Computed values

Task: estimate the MACE-MPA-0 (machine-learned potential) result for a P atom occupying a C lattice site in rock-salt vanadium monocarbide (1 out of 16).
Answer: ΔE_sub 0.62 eV

Task: estimate the DFT-PBEsol result for Sn substituting for Hg in Mg2Hg [Pnma] (1 in 8).
Answer: average DOS within approximately ±0.4 eV of the Fermi level 0.344 states/eV per atom

Task: estimate the DFT-r2SCAN result for the (110) surface of AlCu [#123] (4.0-Å-thick slab).
Answer: average DOS within approximately ±0.2 eV of the Fermi level 0.328 states/eV per atom

Task: estimate the HSE06@PBE result for the (001) surface of orthorhombic CsAgCl2 (11.6-Å-thick slab).
Answer: ionization potential 6.66 eV